Computed values

compound; system; method; remark; quadrupole coupling C_Q of ¹¹⁵In [MHz]
amorphous ternary oxide containing indium and zinc in a mole ratio of 5 to 1; "In atom (bonded to 5 O; 3.94 Å from the defect) at interstitial H (charge -1; as a hydroxyl; nearest metals In at 2.6 Å, In at 2.7 Å, In at 2.8 Å, In at 2.9 Å and In at 2.9 Å)"; LAK on r2SCAN geometries; "such values missed their lab check, which had only other elements; a learned potential made the glass; it may ionize in a larger cell; metals trap two of the electrons, and in HSE06 such forms are almost never as stable as charge +1; includes a lasting rearrangement of the glass"; 97